{"compound": "Ge2 Sb1 Se2 Te1", "space_group": "Pm, monoclinic", "method": "HISS+SOC", "DOS near EF (about ±0.4 eV) [states/eV per atom]": 0.169}
{"compound": "Bi5 S7", "space_group": "C2/m, monoclinic", "system": "point defect Va_S^{0} (site 3 of 4), 36-atom cell, S-rich", "method": "r2SCAN+SOC", "remark": "doubtful: it includes the strain energy of another functional's geometry", "ΔEf [eV]": 1.22}
{"compound": "Hf1 In1 Mg2", "space_group": "P4/mmm, tetragonal", "system": "point defect Ga_In, 1 in 8", "method": "DFT (r2SCAN)", "DOS near EF (about ±0.4 eV) [states/eV per atom]": 0.413}
{"compound": "Zr6Fe7", "space_group": "R-3m", "system": "(10-11) surface, 12.7 Å film", "method": "DFT (PBEsol)", "DOS near EF (about ±0.2 eV) [states/eV per atom]": 1.187, "spin polarization near the Fermi level [%]": -12.16, "maximum site-projected spin moment [μB]": 2.109}